First-principles data

HSE06 on r²SCAN geometries gives an O atom (bonded to 4 In at 2.14 to 2.26 Å) in amorphous oxide of In and Zn in the atomic ratio 5:1 (pristine, quenched model 5) (remark: such values missed their lab check; a learned potential made the glass; the sign means little, as η is near 1) a quadrupole coupling C_Q of ¹⁷O of -1.97 MHz. LAK on r²SCAN geometries gives an O atom (neighbours Ga at 1.82 Å (which has 4 O), Ga at 1.84 Å (4 O), Zn at 2.01 Å (4 O); 2.84 Å from the defect) at an O vacancy holding one H (charge +1; as H on metal; the missing O was bonded to 2 Ga and 1 Zn; nearest metals Ga at 1.8 Å, Zn at 2.0 Å, Ga at 2.8 Å, Ga at 3.5 Å and Ga at 3.6 Å) in amorphous oxide of Ga and Zn in the atomic ratio 1:1 (remark: such values missed their lab check; a learned potential made the glass; the sign means little, as η is near 1) a quadrupole coupling C_Q of ¹⁷O of -3.64 MHz and a field-gradient asymmetry η of 0.92. HSE06 on r²SCAN geometries predicts that an O atom (bonded to 1 In and 3 Zn; 3.35 Å from the defect) at interstitial H (charge -1; as a hydroxyl; nearest metals Zn at 2.3 Å, Ga at 2.6 Å, In at 2.7 Å, In at 2.7 Å and In at 2.8 Å) in amorphous In-Ga-Zn-O (In:Ga:Zn = 1:2:1) (remark: such values missed their lab check; a learned potential made the glass; metals trap two of the electrons, and in HSE06 such forms are almost never as stable as charge +1; includes a lasting rearrangement of the glass) has a quadrupole coupling C_Q of ¹⁷O of -2.03 MHz. DFT-r2SCAN gives an O atom (bonded to 1 Ga and 2 Zn; 2.62 Å from the defect) at interstitial H (charge +1; as a hydroxyl; nearest metals Ga at 2.4 Å, Ga at 2.6 Å, Zn at 2.6 Å, Ga at 2.6 Å and Zn at 3.2 Å) in amorphous Ga-Zn oxide (Ga:Zn = 2:1) (remark: such values missed their lab check; a learned potential made the glass; the sign means little, as η is near 1) a quadrupole coupling C_Q of ¹⁷O of -3.18 MHz and a field-gradient asymmetry η of 0.95. HSE06 on r²SCAN geometries gives an O atom (of a hydroxyl; neighbours Ga at 1.96 Å (which has 4 O), Zn at 2.07 Å (4 O), Ga at 2.09 Å (4 O); H at 0.980 Å; 0.98 Å from the defect) at interstitial H (charge -1; as a hydroxyl; nearest metals Ga at 2.3 Å, Ga at 2.6 Å, Zn at 2.6 Å, Ga at 2.7 Å and In at 2.9 Å) in amorphous In-Ga-Zn-O (In:Ga:Zn = 3:2:1) (remark: such values missed their lab check; a learned potential made the glass; it may ionize in a larger cell; metals trap two of the electrons, and in HSE06 such forms are almost never as stable as charge +1) a quadrupole coupling C_Q of ¹⁷O of -4.76 MHz and a field-gradient asymmetry η of 0.28. LAK on r²SCAN geometries gives an O atom (bonded to 1 In and 2 Ga; to 2 In and 1 Ga without the defect; 3.59 Å from the defect) at interstitial H (charge -1; as a hydroxyl; nearest metals Ga at 2.5 Å, Ga at 2.6 Å, Ga at 2.8 Å, Ga at 3.0 Å and Ga at 3.2 Å) in amorphous oxide of In and Ga in the atomic ratio 1:5 (remark: such values missed their lab check; a learned potential made the glass; metals trap two of the electrons, and in HSE06 such forms are almost never as stable as charge +1; includes a lasting rearrangement of the glass) a quadrupole coupling C_Q of ¹⁷O of 5.44 MHz. HSE06 on r²SCAN geometries predicts that an O atom (bonded to 3 Ga at 1.82 to 1.99 Å) in amorphous oxide of Ga and Zn in the atomic ratio 5:1 (pristine, quenched model 4) (remark: such values missed their lab check; a learned potential made the glass) has a quadrupole coupling C_Q of ¹⁷O of 5.15 MHz. LAK on r²SCAN geometries predicts that an O atom (neighbours Ga at 1.86 Å (which has 4 O), Zn at 2.00 Å (4 O), Zn at 2.01 Å (2 O), Zn at 2.31 Å (4 O); 2.87 Å from the defect) at an O vacancy with one H 2.3 Å away (charge -1; as H on metal; the missing O was bonded to 1 Ga and 3 Zn; the metals nearest to the vacant site are Zn at 1.3 Å, Ga at 1.5 Å, Zn at 2.0 Å, Zn at 2.4 Å and Zn at 3.5 Å) in amorphous Ga-Zn oxide (Ga:Zn = 1:5) (remark: such values missed their lab check; a learned potential made the glass; metals trap two of the electrons, and in HSE06 such forms are almost never as stable as charge +1) has a quadrupole coupling C_Q of ¹⁷O of -3.21 MHz and a field-gradient asymmetry η of 0.84.